| crystal | method | remark | result |
|---|---|---|---|
| monolayer Cu<sub>2</sub>WS<sub>4</sub> stacked on monolayer phosphorene | r²SCAN+rVV10 with HSE06 band edges | this method failed a lab check: barrier for holes | hole barrier from the lower sheet into the upper 0.947 eV |
| P42/mnm MoO2(101) on P42/mnm MgF2(110) | r²SCAN+rVV10 with HSE06 band edges | this method failed a lab check: a barrier's change between two metals on one substrate | electron barrier 3.19 eV; hole barrier 6.44 eV |